Computed values

r2SCAN+rVV10 run on a single Al adatom on Pt(111) under 3% of biaxial compression finished: nearest-neighbor Pt distance at the saddle point of the minimum-barrier hop = 2.35 Å, zTS − z_top(clean) for the lowest-barrier hop = 1.88 Å, net atomic charge from Bader analysis at the saddle of the easiest hop = 1.44 e, unsigned Hirshfeld spin moment of the adatom in the transition state for the easiest hop = 0.18 Bohr magnetons